Simulation summary

Crystal; Symmetry; Theory; Width of hyperbolic range [eV]; Mean interband ε2 from 800 to 2500 nm
Pd3Ag2Sb2; R-3m; DFT-r2SCAN; 0.00; 27